First-principles data

amorphous SiO2 with 4.1 OH/nm², bis(ethylbenzene)molybdenum adsorbed on a full inhibitor layer of bis(dimethylamino)dimethylsilane (bound by SiMe2(NMe2)2 + H* → SiC4H12N* + C2H7N; 2.1 per nm²), less one molecule per cell,, 1.45 nm² cell, gas at 10 Pa / transition-state theory on r2SCAN+rVV10 (remark: not checked against measurements; one patch of a glass that a learned potential made; the reference layer relaxed to a lower form; the slab has a lower form; with estimated vibrations) / log10 θ_eq of the intact molecule at 250 °C, neglecting reactions: -6.6